crystal; space group; case; method; result
Zr5Al; P-62m; -; r²SCAN; "density 6.046 g/cm³; mean distance to the nearest neighbour 3.072 Å; lattice constant a 5.496 Å; lattice constant c 5.072 Å; mean distance from Zr to its 12 nearest neighbours 3.157 Å"
Sr2Sn; -; thin film exposing the (001) face, ≈10-Å-thick layer; HSE; electron affinity 2.21 eV